Calculated properties

crystal; space group; functional; theoretical band gap [eV]; observed
Sc2MoO6; P321, no. 150; HSE06; 3.68; -
SrNb2O4; Pbcm, no. 57; r2SCANh; 1.86; -
gallium(II) telluride; R3m, no. 160; TASK; 1.23; GaTe (layered, C2/m): band gap 1.8 eV (0 K)
ordered SnTe0.25S0.75; Pm, no. 6; HSE06; 0.73; -
ordered ZnTe0.8Se0.2; I-4, no. 82; HSE06; 2.29; -
Y2HfN2; R-3m, no. 166; PBEsol; 0.00; -
CsHg2Tl9; I41/amd; r2SCAN; 0.00; -
Ge3AsP2; C2/m, no. 12; HSE06; 1.14; -
AlGeSe3; P-31m, no. 162; HSE06; 2.11; -
NaCd2InTe4; I-4, no. 82; HSE06; 1.59; -
AgMgInSe3; Cm, no. 8; HSE06; 1.21; -
ordered ZnTe0.5S0.5; I-42d, no. 122; HSE06; 2.58; ZnTe0.5S0.5 (alloy): band gap 2.36 eV